First-principles data

When H_i in a-In-Si-Zn-O (In:Si:Zn = 3:1:2) (145-atom cell, configuration 1) is calculated with HISS + transition-state theory with r²SCAN prefactors (remark: a learned potential made the glass; the activation energy is too high, to judge by measurements on In-Ga-Zn oxides), the log10 of the defect's diffusivity in cm²/s (charge +1, at 100 °C) is -19.3, the log10 of the defect's diffusivity in cm²/s (charge +1, at 200 °C) is -15.4, the log10 of the defect's diffusivity in cm²/s (charge +1, at 300 °C) is -12.9 and the log10 of the defect's diffusivity in cm²/s (charge +1, at 400 °C) is -11.1. We ran HISS + transition-state theory with r²SCAN prefactors on interstitial H in amorphous In2O3 (in cells of 150 atoms) (mean over samples) (remark: a learned potential made the glass; the activation energy is too high, to judge by measurements on In-Ga-Zn oxides) and found that its log10 of the defect's diffusivity in cm²/s (at 100 °C, Fermi level at the conduction band minimum, with trapping at charge -1) is -19.2, its log10 of the defect's diffusivity in cm²/s (at 200 °C, Fermi level at the conduction band minimum, with trapping at charge -1) is -15.4, its log10 of the defect's diffusivity in cm²/s (at 300 °C, Fermi level at the conduction band minimum, with trapping at charge -1) is -12.9 and its log10 of the defect's diffusivity in cm²/s (at 400 °C, Fermi level at the conduction band minimum, with trapping at charge -1) is -11.2. When H_i in a-In-Sn-Zn-O (In:Sn:Zn = 4:1:1) (150-atom cell, configuration 6) is calculated with HSE06 + transition-state theory with r²SCAN prefactors (remark: a learned potential made the glass; the activation energy is too high, to judge by measurements on In-Ga-Zn oxides), the log10 of the defect's diffusivity in cm²/s (charge +1, at 100 °C) is -20.0, the log10 of the defect's diffusivity in cm²/s (charge +1, at 200 °C) is -16.0, the log10 of the defect's diffusivity in cm²/s (charge +1, at 300 °C) is -13.4 and the log10 of the defect's diffusivity in cm²/s (charge +1, at 400 °C) is -11.6. When H_i in a-In-W-Zn-O (In:W:Zn = 3:1:2) (155-atom cell, configuration 1) is calculated with HSE06 + transition-state theory with r²SCAN prefactors (remark: a learned potential made the glass; the activation energy is too high, to judge by measurements on In-Ga-Zn oxides), the log10 of the defect's diffusivity in cm²/s (at 100 °C, Fermi level at the conduction band minimum, with trapping at charge -1) is -15.5, the log10 of the defect's diffusivity in cm²/s (at 200 °C, Fermi level at the conduction band minimum, with trapping at charge -1) is -12.6, the log10 of the defect's diffusivity in cm²/s (at 300 °C, Fermi level at the conduction band minimum, with trapping at charge -1) is -10.8 and the log10 of the defect's diffusivity in cm²/s (at 400 °C, Fermi level at the conduction band minimum, with trapping at charge -1) is -9.5. When H_i in a-In-Ga-Zn-O (In:Ga:Zn = 2:2:1) (168-atom cell, configuration 2) is calculated with HSE06 + transition-state theory with r²SCAN prefactors (remark: a learned potential made the glass; the activation energy is too high, to judge by measurements), the log10 of the defect's diffusivity in cm²/s (charge +1, at 100 °C) is -19.9. We ran HSE06 + transition-state theory with r²SCAN prefactors on H interstitial in amorphous SnO2 (156-atom cell, configuration 1) (remark: a learned potential made the glass; the activation energy is too high, to judge by measurements on In-Ga-Zn oxides) and found that its log10 of the defect's diffusivity in cm²/s (charge +1, at 100 °C) is -18.2, its log10 of the defect's diffusivity in cm²/s (charge +1, at 200 °C) is -14.7, its log10 of the defect's diffusivity in cm²/s (charge +1, at 300 °C) is -12.4 and its log10 of the defect's diffusivity in cm²/s (charge +1, at 400 °C) is -10.8. When H_i in a-In-Ga-Zn-O (In:Ga:Zn = 5:1:3) (mean over samples) is calculated with HISS + transition-state theory with r²SCAN prefactors (remark: a learned potential made the glass; the activation energy is too high, to judge by measurements), the log10 of the defect's diffusivity in cm²/s (at 100 °C, Fermi level at the conduction band minimum, with trapping at charge -1) is -20.0, the log10 of the defect's diffusivity in cm²/s (at 200 °C, Fermi level at the conduction band minimum, with trapping at charge -1) is -16.0, the log10 of the defect's diffusivity in cm²/s (at 300 °C, Fermi level at the conduction band minimum, with trapping at charge -1) is -13.4 and the log10 of the defect's diffusivity in cm²/s (at 400 °C, Fermi level at the conduction band minimum, with trapping at charge -1) is -11.6.